First-principles data

Compound  System  Theory  Remark  Result
N2 on Si/Ti-terminated Ti5Si3(0001)  -  detailed balance with unit sticking on r2SCAN+rVV10//rev-vdW-DF2  the same calculation in rev-vdW-DF2 missed its lab check on binding energies; run without spin, with rev-vdW-DF2's change with spin added; the program warned about an electronic state  log10 of the rate constant for desorption in s⁻¹ at 200 °C -10.6; log10 of the rate constant for desorption in s⁻¹ at 300 °C -5.9; log10 of the rate constant for desorption in s⁻¹ at 400 °C -2.6
α-cristobalite SiO2(101) slab bearing 4.9 single silanols (≡Si-OH) per square nanometer of surface  band of the bend of OH bonded to Si (mixed with the Si-O stretch of OH bonded to Si; motion of the slab's own bonds; the lower in wavenumber of 2 such; one mode per cell) at the reacting site after the step O-HfBr3* + H2O → O-HfBr2(OH)* + HBr (earlier: HfBr4 binds at O-H and loses Br as HBr), 1.6 nm² per periodic cell  r2SCAN+rVV10  the product may have lower forms  assigned motion's contribution to the vibrational band 49 %
In-Ga-Zn oxide (amorphous, 1:4:1 metal atomic ratio)  O atom (bonded to 1 In and 2 Ga; 3.41 Å from the defect) at an O vacancy (charge +2; the missing O was bonded to 2 In and 1 Ga; nearest metals In at 2.3 Å, Ga at 2.7 Å, In at 2.8 Å, Ga at 3.1 Å and Ga at 3.3 Å)  HSE06 on r2SCAN geometries  such values missed their lab check; a learned potential made the glass  oxygen-17 quadrupolar coupling C_Q 5.95 MHz
interstitial H in the near-interface region of the HfO2/GaN(0001) system  1.2 Å into the GaN from interface 1, the Ga face, (0001), of GaN against HfO2, bonded to 1 N at charge +1, bonded to 1 Ga + 1 Hf at charge -1  DFT-HSE06  one site in one model; shallow levels aren't counted; its depth differs with its charge  energetically favoured charge state with E_F at the top of the GaN valence band 1 e; q (E_F at GaN CBM) -1 e